trigonal Zn2CaSb2 (space group No. 164), (11-20) facet, 6.6 Å thin film
functional: PBE
VBM depth below vacuum: 4.0 eV

Sc2PtZn (space group Fm-3m), (110) surface, 9.3 Å film
functional: PBEsol
work function Φ: 3.7 eV

orthorhombic Al2GaAs3 (space group No. 44), (100) facet, 4.0 Å thin film
functional: PBEsol
surface formation energy: 0.6 J m⁻²

tetragonal Co2FeMn (space group No. 99), (110) facet, 3.4 Å thin film
functional: PBEsol
magnetic moment per atom: 2.4 μB/atom